Simulation summary

Compound; Space group; Case; Functional; Remark; Result
YPt₅As; P4/mmm, no. 123; -; r2SCAN; -; energy of formation -0.8 eV/atom
BaCaSnAs2; Cmc21; -; r2SCAN; -; mean electron mass 0.61 m_e
Pb₂MgSnS₄; Pmm2, no. 25; -; LDA; -; energy of formation -0.8 eV/atom
Pd5PbAs; P4/mmm; -0.8% biaxial strain in the (001) plane; PBEsol; -; computed band gap 0.0 eV
ordered Ta₀.₅Nb₀.₅NiSi; Pmn2₁, no. 31; at 8 gigapascals; PBEsol; -; volume 13 Å³/atom
rorisite (CaFCl); P4/nmm; -; PET-OMAD-S (machine-learned potential); without LO-TO splitting; top optical phonon 335 cm-1
WGe₂; I4/mmm, no. 139; biaxially strained by -1.2% in the (110) plane; MACE-MPA-0 (machine-learned potential); -; "energy relative to the unstrained cell 6.545 meV/atom; mean in-plane stress, positive in tension -5.852 GPa"
Sb₆TeO₁₂; R3̄, no. 148; -; PBEsol; doubtful; mean electron mass 1.87 m_e
K₃CeSb₂S₈; P2₁/c, no. 14; -; LDA; -; largest spin moment on one atom 0.801 μB
Sc2TiCu; P4/mmm; -0.5% uniaxial strain along [001]; PBEsol; -; volume 18 Å³/atom
CoNi₂Ga; P4/mmm, no. 123; biaxially strained by -3% in the (001) plane; PBEsol; -; lowest optical phonon at the zone centre (negative if imaginary) 163.9 cm⁻¹
ordered Ca₂Sn₀.₅Ge₀.₅Se₃; C2/m, no. 12; -; LDA; -; hole mass (harmonic mean over directions) 0.328 m_e
Mn₂CoPb; F4̄3m, no. 216; -; PBEsol; -; energy of formation 0.5 eV/atom
ordered Cd₀.₅Hg₀.₅Se₀.₂₅Te₀.₇₅; Ima2, no. 46; -; PET-OMat-S (machine-learned potential); -; energy of formation -0.3 eV/atom
Pb₂CdSTe₂; I4/mmm, no. 139; -; revTPSS; doubtful: it includes the strain energy of another functional's geometry; energy of formation -0.3 eV/atom
C4H5N3O5; P-1; -3.6% biaxial strain in the (001) plane; HSE06+D3(BJ); doubtful; mean electron mass 4.33 m_e